Computed values

compound, symmetry, case, method, result
TiGe, Cmcm, "(001) surface, 5.5 Å film", GAM, calculated VBM–CBM gap 0.00 eV
SrCuTaS4, #11, -, r2SCAN+D3(BJ)-ATM+SOC, effective mass of electrons 1.42 m0
RhNi3Se8, #164, -, r2SCAN+rVV10, "near-Fermi-level density of states (DOS, window half-width ≈ 0.4 eV) 0.369 states/eV per atom; shear modulus (VRH average) 27.60 GPa; isotropic Young's modulus in the Voigt–Reuss–Hill (VRH) scheme 71.65 GPa; elastic stiffness c11 168.0 GPa; elastic stiffness c12 61.25 GPa; elastic stiffness c13 28.31 GPa"
Cr2Pd2Ag3Au, Fmmm, -, r2SCAN, ρ_calc 10.74 g/cm³; avg. NN distance rNN 2.809 Å; unit-cell edge length a 7.872 Å; unit-cell edge length b 8.020 Å; c 8.202 Å; mean separation ⟨d⟩ between gold and its 12 closest neighbors 2.840 Å